{"compound": "Sr3FeScO6", "space_group": "R-3c", "method": "r2SCAN+U", "remark": "without LO-TO splitting", "top optical phonon [cm⁻¹]": 612}
{"compound": "TlSe-type InGaSe2", "space_group": "I4/mcm", "system": "holes", "method": "r2SCAN + spin-orbit coupling", "remark": "The undoped crystal's own electrons and holes change the coefficient by 10 μV/K or more up to 10²⁰ per cm³ at 300 K, up to 10²⁰ at 600 K and up to 10²⁰ at 900 K, and the second set's often at heavier doping and lower temperature too. Those values hang on the overlap, and on giving electrons and holes the same relaxation time. r2SCAN can close a real gap. HSE06 gives these bands a gap of 0.10 eV", "Seebeck coefficient at 900 K (doping 1e+18 per cm³) [μV/K]": 3, "Seebeck coefficient at 900 K (doping 1e+19 per cm³) [μV/K]": 11, "Seebeck coefficient at 900 K (doping 1e+20 per cm³) [μV/K]": 73, "Seebeck coefficient at 900 K (doping 1e+21 per cm³) [μV/K]": 61}
{"compound": "cristobalite-like GeSe2", "space_group": "I-42d", "system": "at 300 K", "method": "r2SCAN+rVV10", "cubic forces at classical thermal displacements percent of harmonic": 17, "four phonon percent of heat carrying phonons scattering": 12, "tunnelling percent of conductivity": 2}
{"compound": "TiTa(PO4)3", "space_group": "R3c", "system": "electrons", "method": "r2SCAN + spin-orbit coupling", "remark": "The electrons are so heavy that they may hop rather than move in bands, which the calculation assumes", "Seebeck coefficient at 900 K (doping 1e+18 per cm³) [μV/K]": -830, "Seebeck coefficient at 900 K (doping 1e+19 per cm³) [μV/K]": -631, "Seebeck coefficient at 900 K (doping 1e+20 per cm³) [μV/K]": -433, "Seebeck coefficient at 900 K (doping 1e+21 per cm³) [μV/K]": -233}
{"compound": "CaGeO3 wollastonite", "space_group": "P-1", "method": "r²SCAN", "static permittivity": 7.7, "lab value": "CaGeO3 (perovskite, Pnma): static permittivity = 25 (approximate, decompressed high-pressure phase, infrared reflectivity)"}
{"compound": "MgGaAlTe4", "space_group": "I-4", "method": "r2SCAN+rVV10", "rms displacement at 298 K (Mg, c) [Å]": 0.140, "rms displacement at 298 K (Mg, perpendicular to c) [Å]": 0.127, "rms displacement at 298 K (Ga, c) [Å]": 0.116, "rms displacement at 298 K (Ga, perpendicular to c) [Å]": 0.116, "rms displacement at 298 K (Al, c) [Å]": 0.111, "rms displacement at 298 K (Al, perpendicular to c) [Å]": 0.124}
{"compound": "BaSrMgAsP", "space_group": "Cmc21", "method": "r2SCAN and r2SCAN+rVV10", "static permittivity": 15.2}
{"compound": "NiMnSe2", "space_group": "P-3m1", "system": "at 300 K", "method": "r²SCAN", "frequency below which heat is carried in 100 nm grains (50%) [cm-1]": 98, "frequency below which heat is carried in 100 nm grains (90%) [cm-1]": 157}
{"compound": "Sr3Ga3Ge2NbO14", "space_group": "P321", "system": "positive charge carriers (holes)", "method": "r2SCAN + spin-orbit coupling", "remark": "The holes are so heavy that they may hop rather than move in bands, which the calculation assumes", "Seebeck coefficient at 900 K (doping 1e+18 per cm³) [μV/K]": 828, "Seebeck coefficient at 900 K (doping 1e+19 per cm³) [μV/K]": 629, "Seebeck coefficient at 900 K (doping 1e+20 per cm³) [μV/K]": 431, "Seebeck coefficient at 900 K (doping 1e+21 per cm³) [μV/K]": 231}
{"compound": "Ga4SnO7", "space_group": "Pmn21", "method": "r²SCAN", "electron Frohlich coupling": 2.41, "electron polaron binding [meV]": 137, "electron polaron mass [m_e]": 1.3, "hole Frohlich coupling": 4.25, "hole polaron binding [meV]": 251, "hole polaron mass [m_e]": 8.1}
{"compound": "Ba4In6O13", "space_group": "Iba2", "method": "r²SCAN", "remark": "signs depend on the cell's orientation", "ions' part of the Pockels coefficient (r23) [pm/V]": 1.19, "ions' part of the Pockels coefficient (r42) [pm/V]": 0.57, "ions' part of the Pockels coefficient (r33) [pm/V]": -1.48, "ions' part of the Pockels coefficient (r51) [pm/V]": 0.38, "ions' part of the Pockels coefficient (r13) [pm/V]": 0.33}
{"compound": "pyrochlore Hg2Ni2OF6", "system": "at 300 K", "method": "r2SCAN+U", "cubic forces at classical thermal displacements percent of harmonic": 20, "four phonon percent of heat carrying phonons scattering": 12, "tunnelling percent of conductivity": 18}
{"compound": "6H-perovskite Ba3FeRu2O9", "system": "at 300 K", "method": "r2SCAN+U", "cubic forces at classical thermal displacements percent of harmonic": 18, "four phonon percent of heat carrying phonons scattering": 5, "tunnelling percent of conductivity": 10}
{"compound": "CuSnSbS4", "space_group": "Imma", "system": "at 300 K", "method": "r²SCAN", "cubic forces at classical thermal displacements percent of harmonic": 20, "four phonon percent of heat carrying phonons scattering": 11, "tunnelling percent of conductivity": 14}
{"compound": "AgZn2InTe4", "space_group": "I-42m", "method": "r2SCAN+rVV10", "highest phonon frequency [cm-1]": 193, "highest longitudinal phonon frequency at gamma [cm-1]": 193, "mean phonon frequency [cm-1]": 115, "Debye temperature of the mean phonon frequency [K]": 221, "widest phonon gap [cm-1]": 10, "zero point energy [meV/atom]": 21.4}
{"compound": "Sc4Ir7Si6", "space_group": "Im-3m", "method": "PBEsol + spin-orbit coupling", "phonon energy below which half of the resistivity at 77 K lies [meV]": 16}